First-principles data

antiperovskite La3InN (Pm-3m), (111) surface, ending in half a plane of N over La3In by r2SCAN+rVV10 → γ_surf 1.23 J/m^2
tetragonal N4YZr4(100) surface (I4/m, no. 87), a half-occupied layer of Y termination above ZrN by r2SCAN → γ_surf 1.86 J/m^2
tetragonal O2Ru(100) surface (P42/mnm, no. 136), O termination above Ru by r2SCAN → γ_surf 1.73 J/m^2
anti-bixbyite Mg3N2(201) surface, a half-occupied layer of Mg termination above Mg (out of Mg2N), N, MgN (out of Mg2N), a half-occupied layer of Mg and Mg by r2SCAN → γ_surf 1.89 J/m^2
CaCuO2 (P4/mmm), (001) surface, ending in half a plane of CuO2 over Ca by r2SCAN → γ_surf 1.37 J/m^2
trigonal Ba5Cr5O14(10-10) surface (P-3m1, no. 164), Ba2CrO2 termination above O by r2SCAN → γ_surf 1.04 J/m^2
rhombohedral GaNTi6(3-2-12) surface (R-3, no. 148), 2 Ti termination above Ti2GaN by r2SCAN → γ_surf 1.89 J/m^2
cubic ZnZr(111) surface (Pm-3m, no. 221), a half-occupied layer of Zn termination above Zr by r2SCAN → γ_surf 1.94 J/m^2
cubic Cu2ZnZr(111) surface (Fm-3m, no. 225), a half-occupied layer of Zn termination above Cu by r2SCAN → γ_surf 1.88 J/m^2
ZrCuSiAs-type AsLaMnO(100) surface (P4/nmm, no. 129), AsLaMnO termination above AsLaMnO by r2SCAN → γ_surf 1.14 J/m^2
AgCuIn2Se4 (I-42m), (101) surface, ending in half a plane of Ag over Se by r2SCAN+rVV10 → γ_surf 0.69 J/m^2
monoclinic CuLaSTe(010) surface (P21/c, no. 14), S termination above Cu by r2SCAN → γ_surf 0.77 J/m^2
Tb2Cu2In (P4/mbm), (110) surface, ending in half a plane of In over Tb by r2SCAN → γ_surf 1.37 J/m^2
Zr3SiC (Cmcm), (010) surface, ending in half a plane of Si over 2 Zr by r2SCAN → γ_surf 1.97 J/m^2
Ni2TiIn (Fm-3m), (100) surface, ending in half a plane of Ni over TiIn by r2SCAN → γ_surf 2.18 J/m^2
hexagonal Al2Pd3Sr(10-10) surface (P6/mmm, no. 191), a half-occupied layer of SrPd termination above Al by r2SCAN → γ_surf 1.36 J/m^2
Cr2(SO4)3 (R-3), (01-12) surface, ending in O over O and O by r2SCAN+U → γ_surf 0.56 J/m^2
cubic K2N6NiO12Pb(110) surface (Fm-3, no. 202), O termination above 2 O, 2 N, O and 2 O by r2SCAN+U → γ_surf 0.42 J/m^2
tetragonal SmTe2(100) surface (P4/nmm, no. 129), a half-occupied layer of SmTe2 termination above SmTe2 by r2SCAN+rVV10 → γ_surf 0.71 J/m^2
orthorhombic Pd3Te2(100) surface (Cmcm, no. 63), Pd3Te2 termination above Pd3Te2 by r2SCAN → γ_surf 0.58 J/m^2
cubic CoCr4NiS8(110) surface (F-43m, no. 216), a half-occupied layer of S termination above a half-occupied layer of Cr, a half-occupied layer of S and NiCoCr2S4 by r2SCAN → γ_surf 1.11 J/m^2
tetragonal BaNd2O5Pt(100) surface (P4/mbm, no. 127), Nd termination above 2 O by r2SCAN (remark: The ionisation energy lies outside the usual range, so it may be wrong) → γ_surf 1.68 J/m^2
ScNiC2 (P4/nmm), (001) surface, ending in ScC over C by r2SCAN → γ_surf 1.75 J/m^2
LiGe (I41/a), (100) surface, ending in Li over Ge, Li and Ge by r2SCAN → γ_surf 0.52 J/m^2
LaAsO3 (P21/m), (11-1) surface, ending in O over AsO by r2SCAN → γ_surf 0.46 J/m^2
tetragonal Al4Co5Si(001) surface (P4/mmm, no. 123), a half-occupied layer of Si termination above Co by r2SCAN → γ_surf 2.56 J/m^2
β-GeSe2(012) surface, Se (out of GeSe) termination above Ge, 2 Se (out of GeSe3), 2 Se, Se, 2 Ge, GeSe (out of GeSe3), Se, GeSe2, Ge (out of GeSe) and Se by r2SCAN+rVV10 → γ_surf 0.23 J/m^2
monoclinic Ni2O7V2(001) surface (P21/c, no. 14), O (out of NiVO) termination above a half-occupied layer of O, NiV (out of NiVO) and O by r2SCAN+U → γ_surf 0.86 J/m^2
rhombohedral F6InSc(01-12) surface (R-3, no. 148), a half-occupied layer of F termination above 2 F and ScIn by r2SCAN → γ_surf 0.72 J/m^2
tetragonal BaCuO10Si4(001) surface (P4/ncc, no. 130), a half-occupied layer of Ba termination above CuO4 by r2SCAN → γ_surf 0.63 J/m^2
rhombohedral Bi2Ti3(01-12) surface (R-3m, no. 166), Bi termination above Ti by r2SCAN → γ_surf 1.00 J/m^2
SbO(PO4) (C2/c), (001) surface, ending in half a plane of Sb over O by r2SCAN → γ_surf 1.41 J/m^2